Simulation summary

HSE06 predicts that In5Au3Sb (Imm2, No. 44) (remark: doubtful: it includes the strain energy of another functional's geometry) has an E_f of -0.2 eV atom⁻¹.

r2SCAN gives Nb2BaNaO6 (P4/mmm, No. 123) an E_f of -2.9 eV atom⁻¹.

PBEsol gives Y5LaC3Se3 (Cm, No. 8) an E_f of -1.2 eV atom⁻¹.

r2SCAN+SOC predicts that AlCu5Pt4 (P-1, No. 2) (remark: doubtful: it includes the strain energy of another functional's geometry) has an E_f of -0.4 eV atom⁻¹.

r2SCAN+D3(BJ)-ATM predicts that LaIr2Al3 (Cmcm) has an E_f of -0.9 eV atom⁻¹.

r2SCAN+SOC gives ordered InP0.2As0.6Sb0.2 (Imm2, No. 44) (remark: doubtful: it includes the strain energy of another functional's geometry) an E_f of -0.3 eV atom⁻¹.

r2SCAN gives Ir5CrV4 (P4/mmm, No. 123) an E_f of -0.5 eV atom⁻¹.

LDA predicts that Bi2Sb2Ga2Te9 (C2/m, No. 12) (remark: doubtful: it includes the strain energy of another functional's geometry) has an E_f of -0.1 eV atom⁻¹.

r2SCAN gives LaNi2In (P63/mmc) an E_f of -0.4 eV atom⁻¹.

PBEsol gives IrCo3Ti2 (Pmn2_1, No. 31) an E_f of -0.4 eV atom⁻¹.

r2SCAN gives Ti5Se2S2 (C2/m, No. 12) an E_f of -1.3 eV atom⁻¹.

HSE06 gives Ni5Co (P4/mmm, No. 123) (remark: doubtful: it includes the strain energy of another functional's geometry) an E_f of 0.0 eV atom⁻¹.

SevenNet-0 (machine-learned potential) gives Ge2N2O (Cmc2_1, No. 36) an E_f of -0.6 eV atom⁻¹.

r2SCAN+D3(BJ) gives In2ScY2 (P4/mbm, No. 127) an E_f of -0.6 eV atom⁻¹.

LDA gives YGe2TaO8 (I-4m2, No. 119) an E_f of -2.7 eV atom⁻¹.

SevenNet-0 (machine-learned potential) predicts that TiBaO3 (C222_1, No. 20) has an E_f of -3.1 eV atom⁻¹. In the lab, TiBaO3 (P4mm) shows a formation enthalpy of -397.6 kcal/mol, or -3.448 eV/atom (298 K).

r2SCAN gives Mg5Sb (Cmmm, No. 65) an E_f of -0.1 eV atom⁻¹.

r2SCAN predicts that GdPd2Ga2Si (Cmmm) has an E_f of -0.7 eV atom⁻¹.

r2SCAN+D3(BJ)-ATM gives a sheet of TiMoSe4 (Cm) (1 layer) an E_f of -0.8 eV atom⁻¹.

r2SCAN predicts that Zr4Rh4SbAs3 (P-43m) has an E_f of -1.1 eV atom⁻¹.

PET-OMat-S (machine-learned potential) gives a two-dimensional (2D) nanosheet of ordered In2SSe1.5Te0.5 (Pm, No. 6) (number of layers: 1) (remark: doubtful: it includes the strain energy of another functional's geometry) an E_f of -0.4 eV atom⁻¹.

LDA predicts that NiCo2W (I-4m2, No. 119) (remark: doubtful: it includes the strain energy of another functional's geometry) has an E_f of -0.1 eV atom⁻¹.

PBEsol predicts that Nb2TaW6 (C2/m) has an E_f of -0.1 eV atom⁻¹.

r2SCAN predicts that Ca2La2Ir8As5P3 (Imm2) has an E_f of -0.8 eV atom⁻¹.